First-principles data

Calculations on a two-dimensional structure of MnSeTe (space group P3m1, No. 156) (1 layer) with DFT (LDA) yield a magnetic moment of 0.76 μB per atom.
With DFT-PBEsol, we obtain for Mn3Co (space group P4/mmm) (remark: doubtful) a magnetic moment of 1.44 μB per atom.